First-principles data

When an In atom (neighbours O at 2.03, 2.06, 2.10, 2.21 and 2.30 Å; nearest metal Ga at 3.13 Å; 2.44 Å from the defect) at an O vacancy (charge +1; the missing O was bonded to 3 In; nearest metals In at 2.1 Å, In at 2.4 Å, In at 3.2 Å, In at 3.3 Å and Ga at 3.5 Å) in amorphous In-Ga-Zn-O (In:Ga:Zn = 3:2:1) is calculated with LAK on r2SCAN geometries (remark: a learned potential made the glass; it may ionize in a larger cell; this form is never the stable one in HSE06), the net s spin on the atom (in its PAW sphere) is 0.017 electrons, the net p spin on the atom (in its PAW sphere) is 0.007 electrons and the net d spin on the atom (in its PAW sphere) is 0.004 electrons.
When an O atom (neighbours Ga at 1.85 Å (which has 4 O), Ga at 1.89 Å (4 O), In at 2.03 Å (4 O); 2.65 Å from the defect) at an O vacancy (charge +1; the missing O was bonded to 1 In and 2 Ga; nearest metals Ga at 2.2 Å, In at 2.3 Å, Ga at 2.9 Å, In at 2.9 Å and Zn at 3.6 Å) in amorphous form of InGaZnO4 is calculated with LAK on r2SCAN geometries (remark: a learned potential made the glass; this form is never the stable one in HSE06), the net s spin on the atom (in its PAW sphere) is 0.009 electrons and the net p spin on the atom (in its PAW sphere) is 0.057 electrons.
We ran r²SCAN on an O atom (neighbours Ga at 1.83 Å (which has 3 O), Zn at 1.95 Å (4 O), Zn at 1.97 Å (4 O); 2.77 Å from the defect) at an O vacancy (charge +1; the missing O was bonded to 1 In, 1 Ga and 2 Zn; nearest metals Ga at 1.9 Å, Zn at 1.9 Å, In at 2.1 Å, Zn at 2.4 Å and In at 3.3 Å) in amorphous In-Ga-Zn oxide (In:Ga:Zn = 1:1:2) (remark: a learned potential made the glass; it may ionize in a larger cell; this form is never the stable one in HSE06) and found that its net s spin on the atom (in its PAW sphere) is 0.005 electrons and its net p spin on the atom (in its PAW sphere) is 0.057 electrons.
We ran LAK on r2SCAN geometries on a Zn atom (neighbours O at 1.92, 1.94 and 2.04 Å; H at 1.84 Å; nearest metal Ga at 2.89 Å; 1.84 Å from the defect) at an O vacancy holding one H (charge 0; as H on metal; the missing O was bonded to 2 Ga and 2 Zn; nearest metals Ga at 1.6 Å, Ga at 1.7 Å, Zn at 2.1 Å, Zn at 2.4 Å and Zn at 2.9 Å) in a-Ga-Zn-O (cation ratio Ga:Zn = 1:1) (remark: a learned potential made the glass; this form is never the stable one in HSE06) and found that its net s spin on the atom (in its PAW sphere) is 0.008 electrons, its net p spin on the atom (in its PAW sphere) is 0.013 electrons and its net d spin on the atom (in its PAW sphere) is 0.007 electrons.
When an In atom (neighbours O at 2.09, 2.13, 2.16 and 2.20 Å; nearest metal Ga at 3.25 Å; 1.96 Å from the defect) with the most spin in its sphere at an O vacancy (charge +1; the missing O was bonded to 1 In and 2 Ga; nearest metals Ga at 1.8 Å, In at 2.0 Å, Ga at 2.5 Å, Ga at 3.4 Å and Ga at 3.5 Å) in amorphous In-Ga oxide (In:Ga = 1:5) is calculated with LAK on r2SCAN geometries (remark: a learned potential made the glass), the net s spin on the atom (in its PAW sphere) is 0.127 electrons, the net p spin on the atom (in its PAW sphere) is 0.066 electrons and the net d spin on the atom (in its PAW sphere) is 0.008 electrons.
When an In atom (neighbours O at 2.07, 2.13, 2.23, 2.25, 2.26 and 2.27 Å; nearest metal Ga at 3.06 Å; 4.51 Å from the defect) at an O vacancy (charge +1; the missing O was bonded to 1 Ga and 3 Zn; nearest metals Ga at 1.8 Å, Zn at 1.9 Å, Zn at 2.1 Å, Zn at 2.6 Å and Ga at 3.1 Å) in amorphous In-Ga-Zn oxide (In:Ga:Zn = 1:3:6) is calculated with LAK on r2SCAN geometries (remark: a learned potential made the glass; this form is never the stable one in HSE06), the net s spin on the atom (in its PAW sphere) is 0.003 electrons, the net p spin on the atom (in its PAW sphere) is 0.003 electrons and the net d spin on the atom (in its PAW sphere) is 0.001 electrons.
We ran HSE06 on r2SCAN geometries on a Ga atom (neighbours O at 1.81, 1.81 and 1.85 Å; nearest metal Zn at 2.62 Å; 2.45 Å from the defect) with the most spin in its sphere at an O vacancy holding one H (charge 0; as H on metal; the missing O was bonded to 3 In and 1 Ga; nearest metals In at 1.8 Å, In at 2.4 Å, Ga at 2.5 Å, In at 3.5 Å and In at 3.6 Å) in amorphous In-Ga-Zn-O (In:Ga:Zn = 2:1:1) (remark: a learned potential made the glass; this form is never the stable one in HSE06) and found that its net s spin on the atom (in its PAW sphere) is 0.058 electrons, its net p spin on the atom (in its PAW sphere) is 0.097 electrons and its net d spin on the atom (in its PAW sphere) is 0.019 electrons.
When an O atom (neighbours Ga at 1.86 Å (which has 4 O), Zn at 1.94 Å (3 O), Zn at 2.05 Å (4 O), Zn at 2.06 Å (4 O); 2.91 Å from the defect) at an O vacancy (charge +1; the missing O was bonded to 2 In and 2 Zn; nearest metals Zn at 1.8 Å, Zn at 1.9 Å, In at 2.2 Å, In at 2.6 Å and Ga at 3.3 Å) in amorphous In-Ga-Zn-O (In:Ga:Zn = 2:1:2) is calculated with r²SCAN (remark: a learned potential made the glass; it may ionize in a larger cell; this form is never the stable one in HSE06), the net s spin on the atom (in its PAW sphere) is 0.007 electrons and the net p spin on the atom (in its PAW sphere) is 0.046 electrons.
When a Ga atom (neighbours O at 1.84, 1.86, 1.86 and 1.87 Å; nearest metal Zn at 2.82 Å; 5.17 Å from the defect) at an O vacancy holding one H (charge 0; as H on metal; the missing O was bonded to 3 Ga; nearest metals Ga at 1.7 Å, Ga at 2.2 Å, Ga at 2.4 Å, Ga at 3.1 Å and Zn at 3.5 Å) in a-Ga-Zn-O (cation ratio Ga:Zn = 5:1) is calculated with LAK on r2SCAN geometries (remark: a learned potential made the glass; this form is never the stable one in HSE06), the net s spin on the atom (in its PAW sphere) is 0.005 electrons, the net p spin on the atom (in its PAW sphere) is 0.004 electrons and the net d spin on the atom (in its PAW sphere) is 0.001 electrons.
When a Zn atom (neighbours O at 1.93, 2.05 and 2.08 Å; nearest metal Zn at 2.82 Å; 2.65 Å from the defect) with the most spin in its sphere at an O vacancy holding one H (charge 0; as H on metal; the missing O was bonded to 2 Ga and 1 Zn; nearest metals Ga at 1.8 Å, Ga at 1.9 Å, Zn at 2.6 Å, Ga at 3.5 Å and Zn at 3.6 Å) in amorphous In-Ga-Zn-O (In:Ga:Zn = 1:3:2) is calculated with LAK on r2SCAN geometries (remark: a learned potential made the glass; this form is never the stable one in HSE06), the net s spin on the atom (in its PAW sphere) is 0.099 electrons, the net p spin on the atom (in its PAW sphere) is 0.065 electrons and the net d spin on the atom (in its PAW sphere) is -0.005 electrons.
When an In atom (neighbours O at 2.06, 2.11, 2.14, 2.19, 2.23 and 2.49 Å; nearest metal Ga at 3.07 Å; 3.96 Å from the defect) at an O vacancy (charge +1; the missing O was bonded to 2 Ga; nearest metals Ga at 1.9 Å, Ga at 2.4 Å, Zn at 2.7 Å, Ga at 2.9 Å and Zn at 3.0 Å) in amorphous In-Ga-Zn-O (In:Ga:Zn = 1:4:1) is calculated with LAK on r2SCAN geometries (remark: a learned potential made the glass; this form is never the stable one in HSE06), the net s spin on the atom (in its PAW sphere) is 0.002 electrons, the net p spin on the atom (in its PAW sphere) is 0.000 electrons and the net d spin on the atom (in its PAW sphere) is 0.000 electrons.
We ran LAK on r2SCAN geometries on an O atom (neighbours Zn at 1.96 Å (which has 4 O), Zn at 1.99 Å (4 O), Zn at 2.04 Å (4 O), Zn at 2.07 Å (4 O); 2.34 Å from the defect) at interstitial H (charge 0; as H on metal; nearest metals Zn at 1.7 Å, Zn at 2.0 Å, Zn at 2.5 Å, In at 2.6 Å and Zn at 3.0 Å) in amorphous In-Ga-Zn-O (In:Ga:Zn = 5:1:6) (remark: a learned potential made the glass; the structure isn't a minimum in HSE06; this form is never the stable one in HSE06) and found that its net s spin on the atom (in its PAW sphere) is 0.006 electrons and its net p spin on the atom (in its PAW sphere) is 0.176 electrons.